O adatom on the Mo(110) surface with an initial O areal density of 11.4 nm⁻², supercell area of 1.75 nm²
functional: optB88-vdW//rev-vdW-DF2
remark: the same calculation in rev-vdW-DF2 missed its lab check on clean surfaces; the layer rearranges into a lower form than its reference; the clean surface's cell may differ in width
adsorption energy relative to that on the clean surface (positive = destabilized): 0.85 eV

atomic hydrogen on the (0001) surface of ruthenium precovered with 1.3 ethylcyclopentadienyl groups per square nanometer, supercell area of 1.59 nm²
functional: RPBE//rev-vdW-DF2
remark: the same calculation in rev-vdW-DF2 missed its lab check on clean surfaces; the clean surface's cell may differ in width
adsorption energy relative to that on the clean surface (positive = destabilized): 0.24 eV

NH2 adsorbed on Ir(111) precovered with 1.9 (MeCp) per nm², 1.61 nm² cell
functional: optB88-vdW//rev-vdW-DF2
remark: the same calculation in rev-vdW-DF2 missed its lab check on clean surfaces; the clean surface's cell may differ in width
adsorption energy relative to that on the clean surface (positive = destabilized): 0.27 eV